First-principles data

compound, case, theory, remark, "permeation activation energy E_P (maximum along the most favorable pathway through the glass, measured from the free gas) [eV]", E_a for diffusion (highest transition state on the easiest route through the glass vs. the most stable site) [eV]
non-crystalline SiO2 of normal mass density from a bond-switching simulation, "one Kr atom, single-cell bottleneck in a ring containing 10 silicon and 10 oxygen atoms, center-to-nearest-atom distance 2.59 Å in the pristine glass, closest approach 2.85 Å between Kr and O", r²SCAN on r²SCAN+rVV10 geometries, the same calculation in r2SCAN+rVV10 missed its lab check on average over such films; the glass is a bond-switching model, 0.95, 0.99